Q: What does the Bethe-Salpeter equation for an X-ray absorption spectrum (on r2SCAN's bands) give for NF3 in P213?
A: The BSE absorption cross-section at the first F K-edge peak is 4.81 Mb.